Simulation summary

The ligand transfer F* + Ga(CH3)3 → CH3* + GaF(CH3)2, which hands CH3 to a top Mg atom (originally bonded to 5 F) on (110) facet of MgF₂ (surface unit cell of 1.58 nm²) was studied in ωB97M-V//r²SCAN+rVV10 (remark: not checked against measurements), where its initial-state adsorption energy E_ads (negative values indicate binding) equals -0.99 eV. The etch step (*O)3SiF + HF(g) → (*O)2SiF2 + *OH (HF breaking the Si-O back bond; once the site has reacted with 1 HF) on bare α-quartz SiO2(0001), closed by siloxane bridges (1.44 nm² cell) was studied in r²SCAN+rVV10 (remark: not checked against measurements), where its binding energy of the reactant to the surface (negative if bound) equals -0.34 eV, its relative energy of the product (separated reactants = 0) equals 0.12 eV and its product energy relative to the separated reactants at the best site found equals -0.41 eV. The etch step (*Ge)(*GeH)2Ge• + CH3F(g) → (*Ge)(*GeH)2GeF + CH3(g) (the dangling bond taking F from CH3F) on H-Ge(110) surface with each top Ge atom singly terminated (1.36 nm² supercell) was studied in HSE06-D3(BJ)//r²SCAN+rVV10 with a CCSD(T) cluster correction (remark: not checked against measurements), where its binding energy of the reactant to the surface (negative if bound) equals -0.15 eV, its overall reaction energy (isolated reactants to isolated products) equals -0.01 eV, its reaction energy ΔE_r (free reactants to adsorbed products, desorption excluded) equals -0.14 eV and its desorption energy of the gas-phase product equals 0.13 eV. The etch step H2O2(g) → H2O (near the surface, with no covalent bond to it) + O (on the site's neighbour Ge and a further Ge), with the surface's Ge-Ge parted (the first reaction of H2O2 near the Si-Ge back bond of (*Ge)(*GeH)(*Si)SiH) on Si0.5Ge0.5(100)-(2×1), with one H on each dimer atom (near the site: one Ge that starts bonded to Si at 2.40, Ge at 2.43, Ge at 2.45 and Ge at 2.45 Å, 1.22 nm² cell) was studied in HSE06-D3(BJ)//r²SCAN+rVV10 (remark: not checked against measurements; one random arrangement of the alloy), where its binding energy of the reactant to the surface (negative if bound) equals -0.28 eV. The reaction GeH3SiH3(g) → GeH2SiH3* + H* (dissociative adsorption) at the two atoms of one dimer (bare Si and bare Si) on otherwise H-terminated Si(001)-(2×1) (2.36 nm² surface cell) was studied in HSE06-D3(BJ)//r²SCAN+rVV10 (remark: not checked against measurements), where its initial-state adsorption energy ΔE_ads (negative if energetically favourable) equals -0.67 eV and its final-state energy referenced to the separated reactants equals -2.84 eV. Within r²SCAN+rVV10, the ligand transfer F* + SiFCl3 → Cl* + SiF2Cl2, which hands Cl to a top Li atom (originally bonded to 5 F) on LiF(100) (1.18 nm² cell) (remark: not checked against measurements) is found to have an initial-state adsorption energy E_ads (negative values indicate binding) of -0.43 eV, an overall reaction energy, separated reactants to separated products of -0.26 eV, an energy of the adsorbed products relative to the separated reactants, before desorption of -0.57 eV and a product desorption energy of 0.31 eV. The reaction H(g) + CH3* → CH4(g) (abstraction by a radical) at a surface C atom on otherwise H-saturated diamond(001)-2×1 slab (next to an H-covered C atom, in-plane cell area 1.01 nm²) was studied in RPBE//r²SCAN+rVV10 (remark: not checked against measurements), where its binding energy before reaction (negative if bound) equals 0.04 eV, its reaction energy ΔE, separated reactants → separated products equals -1.35 eV, its E(adsorbed products) − E(separated reactants), before desorption equals -1.29 eV and its desorption energy of the gaseous product equals -0.06 eV. The reaction N-AlMe(OiPr)* + NH2 → N-Al(NH2)(OiPr)* + Me (ligand's substitution by a radical; following N-H* + AlMe2(OiPr) → N-AlMe(OiPr)* + CH4; the grafted Al is bonded to one N and one NH2 of the surface) on AlN(101̄0) with Al-NH₂ and N-H surface groups, one on each top Al and N atom (surface cell area 0.93 nm²) was studied in RPBE//r²SCAN+rVV10 (remark: not checked against measurements), where its binding energy before reaction (negative if bound) equals 0.02 eV, its reaction energy ΔE, separated reactants → separated products equals -1.16 eV, its E(adsorbed products) − E(separated reactants), before desorption equals -1.07 eV and its desorption energy of the gaseous product equals -0.09 eV. Within RPBE//r²SCAN+rVV10, the reaction Si2Cl6 → SiCl3* + SiCl3* (dissociative adsorption; SiCl3 = trichlorosilyl) on bare anatase TiO2(101) (1.16 nm² cell) (remark: not checked against measurements) is found to have an initial-state adsorption energy ΔE_ads (negative if energetically favourable) of 1.16 eV, a final-state energy referenced to the separated reactants of 1.35 eV and a reaction energy referenced to the separated reactants, for the most favourable site found of 1.21 eV. Within rev-vdW-DF2//r²SCAN+rVV10, the reaction O-H* + BMe3 → O-BMe2* + CH4 (first ligand exchange) on α-Al₂O₃(0001) hydroxylated to 15.3 bridging OH/nm² (1.37 nm² surface cell) (remark: not checked against measurements) is found to have an initial-state adsorption energy ΔE_ads (negative if energetically favourable) of -0.48 eV, an overall reaction energy ΔE (isolated reactants → isolated products) of -1.24 eV, an energy of reaction with all products still adsorbed, relative to the isolated reactants of -1.42 eV and a desorption energy of the gas-phase product of 0.18 eV. Within RPBE//r²SCAN+rVV10, the reaction OH* + phenol → OPh* + H2O (surface group's replacement) on hydroxylated rutile-SnO₂(110) carrying 4.7 terminal OH nm⁻² and 4.7 bridging OH nm⁻² (surface cell area 1.29 nm²) (remark: not checked against measurements; sensitive to the slab's thickness) is found to have a binding energy before reaction (negative if bound) of 0.09 eV, a reaction energy ΔE, separated reactants → separated products of 0.77 eV, an energy of reaction from isolated reactants to isolated products, at the best site identified of 0.52 eV, an E(adsorbed products) − E(separated reactants), before desorption of 0.54 eV and a desorption energy of the gaseous product of 0.23 eV. Within r²SCAN+rVV10, the reaction O-H* + Mn(iPr-amd)2 → O-Mn(iPr-amd)* + HiPr-amd (first ligand exchange; iPr-amd = N,N'-diisopropylacetamidinato) on hydroxylated m-HfO₂(1̄11) with 2.3 terminal and 2.3 bridging OH groups per nm² (surface cell area 1.31 nm²) (remark: not checked against measurements) is found to have a binding energy before reaction (negative if bound) of -2.06 eV, a reaction energy ΔE, separated reactants → separated products of -1.16 eV, an energy of reaction from isolated reactants to isolated products, at the best site identified of -1.30 eV, an E(adsorbed products) − E(separated reactants), before desorption of -2.05 eV and a desorption energy of the gaseous product of 0.89 eV. Within r²SCAN+rVV10, the reaction O-H* + TaCl5 → O-TaCl4* + HCl (first ligand exchange) on hydroxylated monoclinic ZrO2(001), with 7.5 bridging OH per nm² (1.07 nm² cell) (remark: not checked against measurements) is found to have an initial-state adsorption energy ΔE_ads (negative if energetically favourable) of -2.30 eV, an overall reaction energy ΔE (isolated reactants → isolated products) of -0.83 eV, an energy of reaction ΔE_r at the most favourable site studied (reactants and products both separated) of -1.98 eV, an energy of reaction with all products still adsorbed, relative to the isolated reactants of -1.22 eV and a desorption energy of the gas-phase product of 0.39 eV. Within rev-vdW-DF2//r²SCAN+rVV10, the reaction N-AlEt2* + N2H4 → N-AlEt(NHNH2)* + C2H6 (co-reactant's ligand exchange; following N-H* + AlEt3 → N-AlEt2* + C2H6; the grafted Al is bonded to one N and two NH2 of the surface) on β-Si₃N₄(0001) functionalized with 6.0 NH₂ and 6.0 NH per square nanometer (1.50 nm² surface cell) (remark: not checked against measurements) is found to have an initial-state adsorption energy ΔE_ads (negative if energetically favourable) of -0.49 eV, an overall reaction energy ΔE (isolated reactants → isolated products) of -0.91 eV, an energy of reaction ΔE_r at the most favourable site studied (reactants and products both separated) of -1.47 eV, an energy of reaction with all products still adsorbed, relative to the isolated reactants of -1.14 eV and a desorption energy of the gas-phase product of 0.23 eV. Within ωB97M-V//r²SCAN+rVV10, the ligand transfer F* + B(CH3)3 → CH3* + BF(CH3)2, which hands CH3 to a top Al atom (originally bonded to 5 F) on α-AlF3(01-12) at its fivefold site (1.92 nm² cell) (remark: not checked against measurements) is found to have an initial-state adsorption energy E_ads (negative values indicate binding) of -0.71 eV, an overall reaction energy, separated reactants to separated products of 1.19 eV, an energy of the adsorbed products relative to the separated reactants, before desorption of -0.18 eV and a product desorption energy of 1.37 eV. The ligand transfer F* + Hacac → acac* + HF, which hands acac to a top Ba atom (originally bonded to 7 F) on (111) facet of BaF₂ (surface unit cell of 1.48 nm²) was studied in RPBE//r²SCAN+rVV10 (remark: not checked against measurements), where its initial-state adsorption energy E_ads (negative values indicate binding) equals 0.07 eV, its overall reaction energy, separated reactants to separated products equals 1.03 eV, its energy of the adsorbed products relative to the separated reactants, before desorption equals 0.56 eV and its product desorption energy equals 0.48 eV.